First-principles data

Calculations on the reaction MoCp(CO)2(NO)* → MoCp(CO)(NO)* + CO* on Mo(110) with rev-vdW-DF2 (remark: it probably has a faster way to split) yield a Mo-C distance in the transition state (breaking bond) of 2.58 Å, a magnitude of the transition state's imaginary frequency (rigid slab) of 97 cm-1, a net Bader charge on the adsorbate in the transition state of -2.88 e and a zero-point correction to the forward barrier of -0.04 eV.
Calculations on the reaction MoCp2(NH)* + H* → MoCp(NH)* + CpH* on Mo/N-terminated β-Mo2N(001) with rev-vdW-DF2 (remark: a lower path, on which other bonds change too, may exist) yield a Mo-C distance in the transition state (breaking bond) of 2.55 Å, a C-H distance in the transition state (forming bond) of 1.45 Å, a magnitude of the transition state's imaginary frequency (rigid slab) of 787 cm-1, a net Bader charge on the adsorbate in the transition state of -1.24 e and a zero-point correction to the forward barrier of -0.03 eV.